At the r²SCAN+rVV10 level, Ba3InP (space group C2/m, #12) shows a zz component of the In electric-field-gradient tensor in its principal axis system of 5.26 ×10²¹ V/m², an electric field gradient asymmetry η at the indium nucleus of 0.29, a magnitude of the In quadrupole coupling constant of 98.1 MHz, a highest zero-field quadrupole resonance frequency of the In nuclei of 16.2 MHz, a zz component of the P electric-field-gradient tensor in its principal axis system of -0.84 ×10²¹ V/m² and an electric field gradient asymmetry η at the phosphorus nucleus of 0.60. At the r2SCAN level, PdPtIn2 (space group P4/mmm) shows a zz component of the Pd electric-field-gradient tensor in its principal axis system of 1.01 ×10²¹ V/m², an electric field gradient asymmetry η at the palladium nucleus of 0.00, a magnitude of the Pd quadrupole coupling constant of 16.1 MHz, a highest zero-field quadrupole resonance frequency of the Pd nuclei of 4.82 MHz, a zz component of the In electric-field-gradient tensor in its principal axis system of 2.13 ×10²¹ V/m² and an electric field gradient asymmetry η at the indium nucleus of 0.76. At the r2SCAN level, Ag6CrSiO8 (space group I4_1/amd, #141) shows a zz component of the Cr electric-field-gradient tensor in its principal axis system of 1.47 ×10²¹ V/m², an electric field gradient asymmetry η at the chromium nucleus of 0.00, a magnitude of the Cr quadrupole coupling constant of 5.32 MHz, a highest zero-field quadrupole resonance frequency of the Cr nuclei of 2.66 MHz, a zz component of the Si electric-field-gradient tensor in its principal axis system of -0.13 ×10²¹ V/m² and an electric field gradient asymmetry η at the silicon nucleus of 0.00. According to r²SCAN+rVV10, Rb6PbBr8 (space group R-3) has a zz component of the Rb electric-field-gradient tensor in its principal axis system of -1.52 ×10²¹ V/m², an electric field gradient asymmetry η at the rubidium nucleus of 0.95, a magnitude of the Rb quadrupole coupling constant of 4.90 MHz, a highest zero-field quadrupole resonance frequency of the Rb nuclei of 2.80 MHz, a zz component of the Pb electric-field-gradient tensor in its principal axis system of 1.65 ×10²¹ V/m² and an electric field gradient asymmetry η at the lead nucleus of 0.00. At the r²SCAN+rVV10 level, C12H6N4O2S (space group P-1, #2) shows a zz component of the S electric-field-gradient tensor in its principal axis system of 5.61 ×10²¹ V/m², an electric field gradient asymmetry η at the sulfur nucleus of 0.10, a magnitude of the S quadrupole coupling constant of 9.42 MHz and a highest zero-field quadrupole resonance frequency of the S nuclei of 4.72 MHz. At the r2SCAN level, Ta4FeNi (space group I422, #97) shows a zz component of the Ta electric-field-gradient tensor in its principal axis system of 12.1 ×10²¹ V/m², an electric field gradient asymmetry η at the tantalum nucleus of 0.33, a magnitude of the Ta quadrupole coupling constant of 927 MHz, a highest zero-field quadrupole resonance frequency of the Ta nuclei of 197 MHz, a zz component of the Fe electric-field-gradient tensor in its principal axis system of -0.29 ×10²¹ V/m² and an electric field gradient asymmetry η at the iron nucleus of 0.00. At the r2SCAN level, CoNi2Pd (space group P4/mmm, #123) shows a zz component of the Co electric-field-gradient tensor in its principal axis system of 3.15 ×10²¹ V/m², an electric field gradient asymmetry η at the cobalt nucleus of 0.00, a magnitude of the Co quadrupole coupling constant of 32.0 MHz, a highest zero-field quadrupole resonance frequency of the Co nuclei of 6.85 MHz, a zz component of the Ni electric-field-gradient tensor in its principal axis system of -0.75 ×10²¹ V/m² and an electric field gradient asymmetry η at the nickel nucleus of 0.00. According to r2SCAN, Sc5NiAl4 (space group P4/mmm, #123) has a zz component of the Ni electric-field-gradient tensor in its principal axis system of -0.65 ×10²¹ V/m², an electric field gradient asymmetry η at the nickel nucleus of 0.00, a magnitude of the Ni quadrupole coupling constant of 2.55 MHz and a highest zero-field quadrupole resonance frequency of the Ni nuclei of 1.28 MHz. According to r2SCAN, LaMo2Ge2C (space group P4/mmm, #123) has a zz component of the C electric-field-gradient tensor in its principal axis system of 2.66 ×10²¹ V/m² and an electric field gradient asymmetry η at the carbon nucleus of 0.00. According to r2SCAN, AgHfGe2O7 (space group C2) has a zz component of the Ge electric-field-gradient tensor in its principal axis system of 3.40 ×10²¹ V/m², an electric field gradient asymmetry η at the germanium nucleus of 0.48, a magnitude of the Ge quadrupole coupling constant of 16.1 MHz and a highest zero-field quadrupole resonance frequency of the Ge nuclei of 2.64 MHz. At the r2SCAN level, VNiAl (space group Cmcm, #63) shows a zz component of the V electric-field-gradient tensor in its principal axis system of -2.97 ×10²¹ V/m², an electric field gradient asymmetry η at the vanadium nucleus of 0.37, a magnitude of the V quadrupole coupling constant of 3.74 MHz, a highest zero-field quadrupole resonance frequency of the V nuclei of 0.790 MHz, a zz component of the Ni electric-field-gradient tensor in its principal axis system of 2.08 ×10²¹ V/m² and an electric field gradient asymmetry η at the nickel nucleus of 0.53. At the r2SCAN level, ZrAuZn2 (space group Cmcm, #63) shows a zz component of the Zr electric-field-gradient tensor in its principal axis system of 2.55 ×10²¹ V/m², an electric field gradient asymmetry η at the zirconium nucleus of 0.99, a magnitude of the Zr quadrupole coupling constant of 10.8 MHz, a highest zero-field quadrupole resonance frequency of the Zr nuclei of 2.88 MHz, a zz component of the Zn electric-field-gradient tensor in its principal axis system of 1.46 ×10²¹ V/m² and an electric field gradient asymmetry η at the zinc nucleus of 0.28.